DFT results

Q: What does revTPSS give for B19 MoPt (ε_[100] = +0.5%, uniaxial)?
A: The average DOS within approximately ±0.2 eV of the Fermi level is 0.725 states/eV per atom and the Fermi velocity averaged over the Fermi surface is 3.748 10⁵ m/s.

Task: estimate the rev-vdW-DF2 result for monoclinic MnPtSe₄ (C2/m).
Answer: ΔE_f -0.38 eV per atom

Task: estimate the LAK result for HfV2NiSi4 (Pm) (remark: doubtful: it includes the strain energy of another functional's geometry).
Answer: ΔE_f -0.33 eV per atom

Q: What does GW (G0W0 from r2SCAN) give for Ag2HgZrS2Te2 (C2)?
A: The theoretical direct gap E_g,dir is 1.303 eV.

Q: What does PBEsol+SOC give for cubic Ti₂CoMg (F-43m) (using the Mn₂CoMg cell parameters)?
A: The magnetization M is 0.27 μB per atom.

Q: What does r2SCAN give for rhombohedral ordered SnS₀.₄Se₀.₂Te₀.₄ (R-3m) ((0001)-plane biaxial strain: +1.6%)?
A: The total energy per atom referenced to zero strain is 3.448 meV atom⁻¹ and the average in-plane normal stress (+ tensile, − compressive) is 1.230 GPa.

Task: estimate the HSE06 result for cubic Rb₂AgYF₆ (Fm-3m) (using the Rb₂KYF₆ cell parameters).
Answer: theoretical direct gap E_g,dir 5.212 eV and median energy of optical transitions 15.83 eV

Q: What does HSE06 give for alpha-SrSiO3 (C2/c) (+2.4% uniaxial strain along [010])?
A: The theoretical electronic band gap is 6.35 eV.

Task: estimate the PBEsol+SOC result for rhombohedral CeFeO₃ (R-3c) (remark: doubtful).
Answer: average DOS within approximately ±0.2 eV of the Fermi level 1.428 states/eV per atom, highest spin moment of any atom 2.227 Bohr magnetons and max. abs. orbital moment on a single atom 0.460 Bohr magnetons

Task: estimate the PBEsol result for rhombohedral GdNiAl₄Ge₂ (R-3m).
Answer: theoretical electronic band gap 0.00 eV

Task: estimate the HSE06+D3 result for monoclinic C₈H₁₈As₂O₄ (C2/m) (external pressure of 4 GPa).
Answer: atomic volume 8.6 Å³ per atom

Task: estimate the PET-OMat-S (machine-learned potential) result for monoclinic Sn₆Al₂PN (C2/m) (remark: without LO-TO splitting).
Answer: highest optical phonon frequency at Γ 215 cm-1

Q: What does HSE06 give for rhombohedral SbGaF₆ (R-3)?
A: The theoretical electronic band gap is 4.98 eV.

Q: What does G0W0+BSE give for cubic SiC₂N₄ (Pn-3m) (under biaxial strain of +3.6% in the (111) plane, other dimensions fixed) (remark: doubtful: the result may have an error that comes from the set-up or the analysis)?
A: The median energy of optical transitions is 7.607 eV.

Task: estimate the TASK result for rhombohedral Pb₃SnS₃Se (R3m) (remark: doubtful).
Answer: harmonic average of the effective mass of holes over crystal directions 0.153 mₑ

Task: estimate the HSE06 result for orthorhombic MgSnPAs (I2₁2₁2₁).
Answer: lattice parameter a 5.947 Å, b-axis lattice constant 6.018 Å, cell parameter along the c axis 11.69 Å, calculated density 3.950 g/cm^3 and mean distance to the closest neighbouring atom 2.551 Å